Computed values

| Formula | Case | Theory | Remark | Result |
|---|---|---|---|---|
| OH-terminated anatase TiO2(001) (4.7 terminal OH nm⁻²) | F atom (bonded to Hf) of intact adsorbed HfF4, 0.78 nm⁻² coverage | r2SCAN on r2SCAN+rVV10 geometries | the real surface's full reconstruction is left out | Bader atomic charge q(F) in the electronic ground state -0.68 e; Bader charge of F with the core hole (hole charge included) 0.06 e; ΔN_Bader of the adsorbate (core-hole state minus ground state, overestimates charge transfer) 0.31 |
| amorphous HfO2 with 6.7 F per nm² | surface F atom (bonded to Hf, and to Zr of the adsorbate; 0.8 Å below the adsorbate-free surface's top heavy atom; one of 2 alike) beside intact adsorbed ZrCl4, coverage 0.84 per nm² | r2SCAN on r2SCAN+rVV10 geometries | one small patch, and a learned potential made the glass; the surface is metastable, as it has a lower form; a bond of the surface opens | Bader atomic charge q(F) in the electronic ground state -0.74 e; Bader charge of F with the core hole (hole charge included) -0.01 e |
| bare Cu(111) | F atom (bonded to S; F-S 1.69 Å; one of 2 alike) of intact adsorbed SF4, coverage 1.14 per nm² | r2SCAN on r2SCAN+rVV10 geometries | - | Bader atomic charge q(F) in the electronic ground state -0.66 e; Bader charge of F with the core hole (hole charge included) -0.01 e; ΔN_Bader of the adsorbate (core-hole state minus ground state, overestimates charge transfer) 0.60; initial-state F 1s CLS range over like atoms (max − min) 0.07 eV |
| hydroxylated (111) surface of MgO with a bridging OH coverage of 13.1 nm⁻² | F atom (bonded to 3 Mg of the surface) of reacted WF6 (split into F5OW (with O from the slab, with no bond to the surface) and F (on Mg)), 1.09 nm⁻² coverage | r2SCAN on r2SCAN+rVV10 geometries | other products may be lower | Bader atomic charge q(F) in the electronic ground state -0.88 e; Bader charge of F with the core hole (hole charge included) -0.04 e; ΔN_Bader of the adsorbate (core-hole state minus ground state, overestimates charge transfer) 0.10 |